Calculated properties

| compound | symmetry | method | result |
|---|---|---|---|
| ordered Ba₁.₅Ca₀.₅LaNbO₆ | #6 | HSE06 | average bond length from Ba to its 5 closest atoms 2.718 Å; average bond length from Ca to its 5 closest atoms 2.503 Å |
| BaSrIn2P2 | Imma | PBEsol | average bond length from Ba to its 5 closest atoms 3.121 Å |